First-principles data

- O4SiZn2 (I-42d), point defect Mo_Zn, 1/16 substitution: r2SCAN total spin magnetic moment of the cell 4 Bohr magnetons
- ordered Sc0.5In0.25Al0.25N (P4mm), point defect Ca_Sc (site 2 of 2), 1/8 substitution: PBEsol (remark: doubtful) total spin magnetic moment of the cell 0.190 Bohr magnetons, largest atomic spin magnetic moment 0.017 Bohr magnetons
- AlF6MnTl (P312), neutral point defect H_i, 27-atom host supercell: LDA total spin magnetic moment of the cell 14 Bohr magnetons, largest atomic spin magnetic moment 4.856 Bohr magnetons
- CN4Si2 (Pc), vanadium on the Si site, 1/8 substitution: r2SCAN total spin magnetic moment of the cell 1 Bohr magnetons
- Fr2H4Mg (I4/mmm), neutral point defect H_i, 35-atom host supercell: TASK total spin magnetic moment of the cell 1 Bohr magnetons
- Ga3P2As (P63mc), neutral As vacancy, 36-atom cell: PBEsol+D3(BJ) (remark: doubtful) total spin magnetic moment of the cell 0.481 Bohr magnetons, largest atomic spin magnetic moment 0.046 Bohr magnetons
- LiNbO3-type O3SnZn (R3c), point defect Mn_Sn, 1/8 substitution: r2SCAN total spin magnetic moment of the cell 3 Bohr magnetons, largest atomic spin magnetic moment 2.707 Bohr magnetons
- CaO6Y2Zr (R3), point defect Ba_Y (site 2 of 2), 1/8 substitution: r2SCAN+D3(BJ) total spin magnetic moment of the cell 1 Bohr magnetons, largest atomic spin magnetic moment 0.128 Bohr magnetons
- Zn2GeO4 (R-3), Bi substituting for Ge, 1 in 6: OFR2 total spin magnetic moment of the cell 1 Bohr magnetons, largest atomic spin magnetic moment 0.258 Bohr magnetons
- Al2B3N6Sc (Cm), point defect Ge_Al (site 2 of 2), 1/6 substitution: PBEsol total spin magnetic moment of the cell 1 Bohr magnetons, largest atomic spin magnetic moment 0.155 Bohr magnetons
- Sc7NiBr12 (R-3), neutral Sc vacancy (next to 5 Br and 1 Ni), 40-atom cell: HSE06 total spin magnetic moment of the cell 1 Bohr magnetons, largest atomic spin magnetic moment 0.501 Bohr magnetons
- MgPb4Se5 (C2/m), point defect Ga_Pb (site 1 of 2), 1/12 substitution: r2SCAN (remark: doubtful: the moment doesn't fit the electron count, so bands are partly filled on this k-mesh) total spin magnetic moment of the cell 0.778 Bohr magnetons, largest atomic spin magnetic moment 0.200 Bohr magnetons
- Al4N3P (Pm), neutral point defect Va_N (site 2 of 3), 32-atom host supercell: LDA (remark: doubtful: the moment doesn't fit the electron count, so bands are partly filled on this k-mesh) total spin magnetic moment of the cell 0.629 Bohr magnetons, largest atomic spin magnetic moment 0.136 Bohr magnetons
- AgCs2S4V (Fddd), point defect Sn_V, 25% Sn doping: PBEsol (remark: doubtful) total spin magnetic moment of the cell 0.992 Bohr magnetons
- Ag2GeTe4Zn (I-4), vanadium on the Ge site, 1/4 substitution: PBEsol total spin magnetic moment of the cell 1 Bohr magnetons, largest atomic spin magnetic moment 1.270 Bohr magnetons
- Cs2LiMnO4 (Cmc21), Re substituting for Mn, 1 in 4: AK13 total spin magnetic moment of the cell 6 Bohr magnetons, largest atomic spin magnetic moment 1.700 Bohr magnetons
- TiO2(B) (C2/m), As substituting for O (site 2 of 4), 1 in 24: r2SCAN+D3(BJ)-ATM total spin magnetic moment of the cell 1 Bohr magnetons, largest atomic spin magnetic moment 0.528 Bohr magnetons
- AlLu2NbO7 (Cm), neutral point defect Nb_i, 33-atom host supercell: r2SCAN total spin magnetic moment of the cell 1 Bohr magnetons, largest atomic spin magnetic moment 0.272 Bohr magnetons
- chalcopyrite BCuSe2, point defect Bi_Se, 5% Bi doping: r2SCAN total spin magnetic moment of the cell 1 Bohr magnetons, largest atomic spin magnetic moment 0.126 Bohr magnetons
- ordered MgS0.5Te0.5 (R3m), neutral point defect Va_Mg (next to 1 S and 3 Te), 64-atom host supercell: vdW-DF-cx (remark: doubtful: the moment doesn't fit the electron count, so bands are partly filled on this k-mesh) total spin magnetic moment of the cell 1.69 Bohr magnetons, largest atomic spin magnetic moment 0.229 Bohr magnetons
- L12 FePt3 (Pm-3m), Sc substituting for Pt, 1 in 24: PBEsol (remark: not the ground state; doubtful) total spin magnetic moment of the cell 32.31 Bohr magnetons
- BrCaO (C2/m), neutral point defect H_i, 24-atom host supercell: rVV10 (remark: doubtful) total spin magnetic moment of the cell 0.484 Bohr magnetons, largest atomic spin magnetic moment 0.034 Bohr magnetons
- ordered Mg0.375Zn0.625S0.625Se0.375 (P3m1), neutral point defect F_i, 48-atom host supercell: LC-ωPBE (remark: doubtful) total spin magnetic moment of the cell 0.000 Bohr magnetons, largest atomic spin magnetic moment 0.132 Bohr magnetons
- ordered AlP0.75As0.25 (I-42m), point defect Ti_Al, 1/16 substitution: DSH total spin magnetic moment of the cell 1 Bohr magnetons, largest atomic spin magnetic moment 0.867 Bohr magnetons